Computed values

According to PET-MAD-S 1.6 (machine-learned potential), HfTiO4 [P-421m] (-0.8% biaxial strain in the (001) plane) has a mean atomic volume of 11 Å³/atom.

At the PBEsol+D3(BJ) level, C₂₀H₁₆Cl₄Cu₄N₄ [P1̄, no. 2] shows a calculated minimum direct band gap of 1.230 eV.

According to PBEsol, WSe3 [P4/mbm] has a mass per unit volume of 4.948 g/cm3, an average nearest-neighbor distance of 2.297 Å, an a-axis length of 11.97 Å, a unit-cell edge length c of 3.943 Å and a mean first-shell distance at the Se site of 2.842 Å.

According to PBEsol, Al₄Ga₂N₅P [P3m1, no. 156] has a mean atomic volume of 12 Å³/atom.

At the HSE06 level, SnTe (stannous telluride) [Pnma, no. 62] (+2.4% isotropic strain within the (100) plane) shows a calculated Eg of 1.0 eV. As measured, unstrained SnTe (Fm-3m) has a band gap of 0.3 eV (0 K).

At the PBEsol+SOC level, PdMn [P4/mmm, no. 123] (remark: not the ground state) shows a net magnetization of 2.2 Bohr magnetons per atom.

According to MS-B86bl, Co₄TaCa₂Si₃ [P4̄m2, no. 115] (with the lattice vectors of Ca₂TaIr₄Si₃) has a DOS near EF (about ±0.2 eV) of 0.714 states/eV per atom.

At the MEAM (force field) level, Mn5Co [Pmmm] shows a lowest optical-branch frequency at the BZ center (negative for an imaginary mode) of -91.82 cm⁻¹.

At the r2SCAN+rVV10 level, VHf₂S₅Te [P3m1, no. 156] (with the lattice vectors of Hf₂TaS₅Te) shows a DOS near EF (about ±0.2 eV) of 0.320 states/eV per atom, an electron spin polarization in an energy window around EF of 77.03 % and a highest spin moment of any atom of 1.400 μ_B.

At the r2SCAN level, Rh2Cu7 [Fmmm] shows a Debye temperature derived from elastic moduli of 345.9 K.

At the r2SCAN level, Nb₂CoLaO₇Br [P4/mmm, no. 123] (+1.5% isotropic strain within the (001) plane) shows a net magnetization of 0.2 Bohr magnetons per atom.

According to MS-PBEl, Mg₄SrGe₃ [P4/mmm, no. 123] has a formation energy of -0.4 eV/atom.